Computed values

crystal; space group; theory; volume [Å³/atom]
Au3CuSb4; #10; PET-OMAD-S (machine-learned potential); 22